At the HSE06 ΔSCF on r2SCAN+rVV10 geometries level, a surface Zn atom (bonded to 4 O; 1.3 Å below the adsorbate-free surface's top heavy atom; one of 4 alike) beside reacted GaEt3 (split into C4H10Ga (on O) and C2H5 (on Zn)) on hydroxylated (0001) surface of wurtzite ZnO with 5.6 bridging OH groups per nm² (coverage 0.92 × 10¹⁴ cm⁻²) (remark: its lab check passed, but had no case like this; the slab has an unscreened polarization field; the slab's own field lowers the top's lines by roughly 0.2 eV against the substrate's; other products may be lower) shows a core-level Zn 2p3/2 binding-energy shift (relative to the substrate's own line) of 0.48 eV. At the r2SCAN ΔSCF on r2SCAN+rVV10 geometries level, a Zn atom (bonded to 2 O of the surface) of the adsorbed product of the step O-ZnCl* + H → O-Zn* + HCl (earlier: ZnCl2 binds at O-H and loses Cl as HCl) on (101) surface of α-cristobalite SiO₂ with a single-silanol density of 4.9 nm⁻² (coverage 0.61 × 10¹⁴ cm⁻²) (remark: not checked against measurements; the product may have lower forms; about the mean of a spin-split line) shows a core-level Zn 2p3/2 binding-energy shift (relative to Zn bonded to 2 Cl in gaseous ZnCl2) of -2.14 eV, an initial-state part of the Zn 2p3/2 shift (relative to Zn bonded to 2 Cl in gaseous ZnCl2) of -1.62 eV and a final-state (screening) part of the Zn 2p3/2 shift (relative to Zn bonded to 2 Cl in gaseous ZnCl2) of -0.52 eV. According to PBEsol ΔSCF on r2SCAN+rVV10 geometries, a surface Zn atom (bonded to 4 O; 2.5 Å below the adsorbate-free surface's top heavy atom) beside the adsorbed product of the step O-AlEt2* + H2O → O-AlEt(OH)* + C2H6 (earlier: AlEt3 monomer binds at O-H and loses Et as C2H6) on InGaZnO₄ (amorphous, 6.9 surface OH per nm²) (coverage 0.86 × 10¹⁴ cm⁻²) (remark: its lab check passed, but had no case like this; one small patch, and a learned potential made the glass; the surface is metastable, as it has a lower form; the product may have lower forms) has a core-level Zn 2p3/2 binding-energy shift (relative to the substrate's own line) of 0.16 eV. According to r2SCAN ΔSCF on r2SCAN+rVV10 geometries, a surface Zn atom (bonded to 3 S, and to O of the adsorbate; 0.3 Å below the adsorbate-free surface's top heavy atom; one of 2 alike) beside intact adsorbed MoO2Cl2 on bare zinc-blende ZnS(110) (coverage 0.82 × 10¹⁴ cm⁻²) (remark: its lab check passed, but had no case like this) has a core-level Zn 2p3/2 binding-energy shift (relative to the substrate's own line) of -0.14 eV, an initial-state part of the Zn 2p3/2 shift (relative to the substrate's own line) of -0.40 eV and a final-state (screening) part of the Zn 2p3/2 shift (relative to the substrate's own line) of 0.26 eV.